Calculated properties

[DFT (LDA)] ordered W0.5Mo0.5(001) surface [Imma], film thickness 4.5 Å (remark: doubtful): density of electronic states g(E) within roughly 0.2 eV on either side of the Fermi level = 0.874 states/eV per atom
[DFT-PBEsol] nickel hydride (NiH) [Fm-3m], (001) face, film thickness 7.4 Å (remark: doubtful): density of electronic states g(E) within roughly 0.2 eV on either side of the Fermi level = 0.537 states/eV per atom